Simulation summary

formula, space group, observed, functional, remark, formation energy per atom [eV per atom]
orthorhombic Zr2TiTaSi4, "Pmm2, No. 25", -, r2SCAN+rVV10, doubtful: it includes the strain energy of another functional's geometry, -0.51
tetragonal Sr2MnSnO6, "I4/m, No. 87", -, DFT-PBEsol, -, -2.30
tetragonal K5Cl4I, "P4/mmm, No. 123", -, DFT-PBE, -, -1.78
δ′-NbN, P63/mmc, NbN (phase not stated): formation enthalpy -236.4 kJ/mol (298.15 K), MS2, -, -1.24